First-principles data

A H interstitial defect (H_i) in wurtzite beryllia (#186) (defect charge of -1) was studied in r2SCAN, where its on-site force constant of H (softest direction) equals 10.2 eV/Å², its on-site force constant of H (intermediate direction) equals 15.4 eV/Å² and its on-site force constant of H (stiffest direction) equals 15.4 eV/Å². A H interstitial defect (H_i) in wurtzite indium(III) nitride (defect charge of +1) was studied in HSE06 (remark: from a small supercell, whose images affect the defect strongly; rough, as an atom is too loosely held to be harmonic), where its on-site force constant of H (softest direction) equals 2.6 eV/Å², its on-site force constant of H (intermediate direction) equals 2.6 eV/Å² and its on-site force constant of H (stiffest direction) equals 37.4 eV/Å².